Simulation summary

amorphous form of InGaZnO$_4$, In atom (neighbours O at 2.04, 2.04, 2.12 and 2.15 Å; nearest metal Ga at 2.94 Å; 2.48 Å from the defect) at an O vacancy (charge +2; the missing O was bonded to 2 In and 2 Zn; nearest metals Zn at 2.0 Å, In at 2.2 Å, In at 2.5 Å, Zn at 2.6 Å and Ga at 3.1 Å); LAK on r2SCAN geometries (remark: such values missed their lab check, which had only other elements; a learned potential made the glass; includes a lasting rearrangement of the glass); indium-115 quadrupolar coupling C_Q: -207 MHz; electric-field-gradient (EFG) asymmetry η: 0.84